Calculated properties

With r²SCAN + spin-orbit coupling, we obtain for KPrTe2 (space group R-3m) an intrinsic σ/τ along the a axis at 600 K of 3.8e-05 ×10¹⁸ per Ω m s, an intrinsic σ/τ along the a axis at 900 K of 0.0043 ×10¹⁸ per Ω m s, an undoped electrical conductivity over relaxation time along the c axis at 600 K of 1.3e-05 ×10¹⁸ per Ω m s and an undoped electrical conductivity over relaxation time along the c axis at 900 K of 0.0015 ×10¹⁸ per Ω m s.
With r²SCAN + spin-orbit coupling, we obtain for ScIrGe (space group Pnma, #62) (remark: The undoped crystal's own electrons and holes change the coefficient by 10 μV/K or more up to 10²¹ per cm³ at 300 K, up to 10²¹ at 600 K and up to 10²¹ at 900 K, and the second set's often at heavier doping and lower temperature too. Those values, of which some even have their sign reversed, hang on the overlap, and on giving electrons and holes the same relaxation time. HSE06 gives these bands no gap) an intrinsic σ/τ along the a axis at room temperature of 33 ×10¹⁸ per Ω m s, an intrinsic σ/τ along the a axis at 600 K of 35 ×10¹⁸ per Ω m s, an intrinsic σ/τ along the a axis at 900 K of 39 ×10¹⁸ per Ω m s, an intrinsic b-axis conductivity per unit relaxation time (σ$_{b}$/τ) at room temperature of 53 ×10¹⁸ per Ω m s, an intrinsic b-axis conductivity per unit relaxation time (σ$_{b}$/τ) at T = 600 K of 57 ×10¹⁸ per Ω m s and an intrinsic b-axis conductivity per unit relaxation time (σ$_{b}$/τ) at T = 900 K of 63 ×10¹⁸ per Ω m s.
Calculations on BiScO$_{4}$ (space group Cmmm, #65) with r²SCAN + spin-orbit coupling (remark: The undoped crystal's own electrons and holes change the coefficient by 10 μV/K or more up to 10¹⁹ per cm³ at 900 K, and the second set's often at heavier doping and lower temperature too. Those values, of which some even have their sign reversed, hang on the gap, and on giving electrons and holes the same relaxation time. r2SCAN usually makes a gap too narrow. HSE06 gives these bands a gap of 1.80 eV) yield an undoped electrical conductivity over relaxation time at 600 K of 0.0024 ×10¹⁸ per Ω m s and an undoped electrical conductivity over relaxation time at 900 K of 0.055 ×10¹⁸ per Ω m s.
Calculations on ErH3 (space group P-3c1) with r²SCAN + spin-orbit coupling (remark: The undoped crystal's own electrons and holes change the coefficient by 10 μV/K or more up to 10¹⁹ per cm³ at 300 K, up to 10²⁰ at 600 K and up to 10²⁰ at 900 K, and the second set's often at heavier doping and lower temperature too. Those values hang on the gap, and on giving electrons and holes the same relaxation time. r2SCAN can close a real gap. In the DFT code and without spin-orbit coupling, HSE06 gives these bands a gap of 0.15 eV) yield an intrinsic σ/τ along the a axis at room temperature of 2.7 ×10¹⁸ per Ω m s, an intrinsic σ/τ along the a axis at 600 K of 4.3 ×10¹⁸ per Ω m s, an intrinsic σ/τ along the a axis at 900 K of 6.2 ×10¹⁸ per Ω m s, an undoped electrical conductivity over relaxation time along the c axis at room temperature of 2.7 ×10¹⁸ per Ω m s, an undoped electrical conductivity over relaxation time along the c axis at 600 K of 4.3 ×10¹⁸ per Ω m s and an undoped electrical conductivity over relaxation time along the c axis at 900 K of 6.1 ×10¹⁸ per Ω m s.